{"compound": "(1 0 0) RbFr4Br5 surface", "space_group": "No. 71", "system": "10.2 Å thick film", "method": "optPBE-vdW", "remark": "doubtful: it includes the strain energy of another functional's geometry", "surface energy [J/m²]": 0.25}
{"compound": "(1 0 0) BiIn3Te4 surface", "space_group": "No. 139", "system": "6.2 Å thick film", "method": "HISS", "remark": "doubtful", "density of states within about 0.2 eV of the Fermi level [states/eV per atom]": 0.319}